Q: What does rev-vdW-DF2 give for C2H5 adsorbed on Al-terminated θ-CuAl2(001) precovered with 10.9 O per nm² (1.46 nm² cell) (remark: the surface itself rearranges; an adsorbed state may be short-lived; the layer has a lower arrangement that the search missed; may include a further rebuilding of the surface)?
A: The shortest bond from adsorbate C to surface Al is 1.98 Å, the longest C-H bond length within the adsorbate is 1.11 Å and the C-C bond length within the adsorbate is 1.53 Å.

Task: estimate the rev-vdW-DF2 result for CH3CCHC(CH3)O adspecies on the Al termination of RuAl(100).
Answer: shortest bond from adsorbate C to surface Al 2.07 Å, shortest bond from adsorbate O to surface Al 1.79 Å, longest C-C bond length within the adsorbate 1.53 Å and C-O bond length within the adsorbate 1.34 Å

Q: What does rev-vdW-DF2 give for CHNH2 on Al-terminated gamma-TiAl(110)?
A: The shortest bond from adsorbate C to surface Al is 2.14 Å, the shortest bond from adsorbate C to surface Ti is 2.20 Å, the shortest bond from adsorbate H to surface Ti is 1.91 Å, the shortest bond from adsorbate N to surface Al is 2.05 Å, the C-H bond length within the adsorbate is 1.16 Å and the C-N bond length within the adsorbate is 1.51 Å.